First-principles data

When CdS (P63mc) is measured, the electronic permittivity is 5.32 and the size of the birefringence is 0.023 (cadmium yellow pigment). When CdS (wurtzite, P63mc) is measured, the refractive index is 2.529. Within PBE, rock-salt CdS (Fm-3m) is found to have a mean high-frequency relative permittivity of 9.139, a static refractive index n(0) averaged over directions of 3.023 and an optical birefringence (extraordinary minus ordinary) of 0.000.
cubic Zn<sub>4</sub>TeSe<sub>3</sub> (P-43m) was studied in LDA (remark: doubtful), where its mean high-frequency relative permittivity equals 9.260 and its static refractive index n(0) averaged over directions equals 3.043.
Experimentally, unstrained HfSiO4 (phase not stated) has an electronic permittivity of 3.8. HfSiO4 (F-43m) (-2.4% uniaxial strain along [111]) was studied in PBEsol, where its mean high-frequency relative permittivity equals 2.244 and its wavenumber of the lowest-lying optical phonon at the Brillouin zone centre (negative if imaginary) equals -25.12 cm⁻¹.
In the lab, ZnTe (F-43m) at ambient pressure shows an electronic permittivity of 7.3 (optical dielectric constant). Within PBE, cubic zinc telluride (F-43m) (2 GPa) (remark: doubtful) is found to have a mean high-frequency relative permittivity of 8.921.